When C4H8N2O2 [Pbca] is calculated with hybrid DFT (HSE06), the calculated minimum direct band gap is 6.04 eV and the calculated band gap with SOC is 6.04 eV. We ran hybrid DFT (HSE06) on Fr3Co2F7 [I4/mmm] and found that its calculated minimum direct band gap is 5.14 eV and its calculated band gap with SOC is 5.12 eV. When CdCl6GeRb2 [Fm-3m] is calculated with hybrid DFT (HSE06), the calculated minimum direct band gap is 3.52 eV and the calculated band gap with SOC is 2.62 eV. When Ag2Cl6Na2Ni [C2/m] is calculated with r2SCAN+U+rVV10, the calculated minimum direct band gap is 2.42 eV. When BrF4Li [I-4] is calculated with hybrid DFT (HSE06), the calculated minimum direct band gap is 5.30 eV and the calculated band gap with SOC is 5.17 eV. We ran r2SCAN+rVV10 on CsHfHgTe3 [P-1] and found that its calculated minimum direct band gap is 0.57 eV and its calculated band gap with SOC is 0.31 eV. We ran r2SCAN+rVV10 on C9H6FNO2 [P2_1/c] and found that its calculated minimum direct band gap is 3.32 eV. When CuCdGaS3 [Cm] is calculated with hybrid DFT (HSE06), the calculated minimum direct band gap is 1.42 eV and the calculated band gap with SOC is 1.41 eV. We ran hybrid DFT (HSE06) on Br5Ce2 [P2_1/m] and found that its calculated minimum direct band gap is 1.22 eV. When BBr3Cs [Pnnm] is calculated with hybrid DFT (HSE06), the calculated minimum direct band gap is 5.41 eV and the calculated band gap with SOC is 5.29 eV. We ran hybrid DFT (HSE06) on bromophenylboronic acid [P-1] and found that its calculated minimum direct band gap is 4.57 eV and its calculated band gap with SOC is 4.53 eV. We ran DFT (r2SCAN) on BaCa2F7 [C2/m] and found that its calculated minimum direct band gap is 0.48 eV. We ran hybrid DFT (HSE06) on Li3N3SrTc [R-3] and found that its calculated minimum direct band gap is 1.67 eV and its calculated band gap with SOC is 1.61 eV. When Cu3O2(AsF6) [C2/m] is calculated with hybrid DFT (HSE06), the calculated minimum direct band gap is 0.46 eV. We ran hybrid DFT (HSE06) on LiO8Os2Rb [C2/m] and found that its calculated minimum direct band gap is 1.75 eV. When Rb2WSe4 [Pnma] is calculated with hybrid DFT (HSE06), the calculated minimum direct band gap is 2.00 eV, the calculated band gap with SOC is 1.97 eV and the calculated spin-orbit-corrected direct band-gap energy is 1.97 eV. When C2H5N5 [P31] is calculated with hybrid DFT (HSE06), the calculated minimum direct band gap is 6.76 eV and the calculated band gap with SOC is 6.71 eV. We ran GW (G0W0@r2SCAN) on O6PSrV [P2_1/c] and found that its calculated minimum direct band gap is 5.18 eV, its quasiparticle weight at the valence band maximum is 0.76, its quasiparticle weight at the conduction band minimum is 0.73, its calculated band gap with SOC is 5.08 eV and its calculated spin-orbit-corrected direct band-gap energy is 5.18 eV. When α-Bi2O5Se is calculated with GW (G0W0@r2SCAN), the calculated minimum direct band gap is 4.60 eV, the quasiparticle weight at the valence band maximum is 0.77, the quasiparticle weight at the conduction band minimum is 0.82, the calculated band gap with SOC is 4.23 eV and the calculated spin-orbit-corrected direct band-gap energy is 4.31 eV. We ran hybrid DFT (HSE06) on calcite-type InBO3 [R-3c] and found that its calculated minimum direct band gap is 5.19 eV and its calculated band gap with SOC is 4.70 eV. When InBO3 (R-3c) is measured, the band gap is 5.3 eV (calcite type, powder). We ran hybrid DFT (HSE06) on O8TiV3 [P1] and found that its calculated minimum direct band gap is 2.37 eV. When manganese selenite [P2_1/c] is calculated with hybrid DFT (HSE06), the calculated minimum direct band gap is 4.83 eV. When HMnO3P [P2_1/c] is calculated with hybrid DFT (HSE06), the calculated minimum direct band gap is 5.74 eV. When CaCu2Se4Si [I-42m] is calculated with hybrid DFT (HSE06), the calculated minimum direct band gap is 2.48 eV and the calculated band gap with SOC is 2.32 eV. When PbHgIn2I4 [C2/m] is calculated with hybrid DFT (HSE06), the calculated minimum direct band gap is 1.84 eV, the calculated band gap with SOC is 1.28 eV and the calculated spin-orbit-corrected direct band-gap energy is 1.62 eV. We ran hybrid DFT (HSE06) on F10MoRb4 [Cm] and found that its calculated minimum direct band gap is 2.57 eV and its calculated band gap with SOC is 2.56 eV. We ran hybrid DFT (HSE06) on Cs2Pr2Te6Th [C2/m] (remark: 4f levels left out) and found that its calculated minimum direct band gap is 2.33 eV, its calculated band gap with SOC is 1.78 eV and its calculated spin-orbit-corrected direct band-gap energy is 2.26 eV. When FrPuSbO6 [C2/m] is calculated with hybrid DFT (HSE06), the calculated minimum direct band gap is 1.98 eV. We ran DFT (r2SCAN) on AgF7Y2 [R-3m] and found that its calculated minimum direct band gap is 3.13 eV. We ran hybrid DFT (HSE06) on Ag2GeTe4Zn [I-4] and found that its calculated minimum direct band gap is 0.90 eV, its calculated band gap with SOC is 0.68 eV and its calculated spin-orbit-corrected direct band-gap energy is 0.68 eV. When AlGaSr2Te5 [Cmc2_1] is calculated with hybrid DFT (HSE06), the calculated minimum direct band gap is 1.33 eV, the calculated band gap with SOC is 1.00 eV and the calculated spin-orbit-corrected direct band-gap energy is 1.07 eV. We ran r2SCAN+U+rVV10 on Br5Fr3Mn [I4/mcm] and found that its calculated minimum direct band gap is 3.96 eV and its calculated band gap with SOC is 3.79 eV.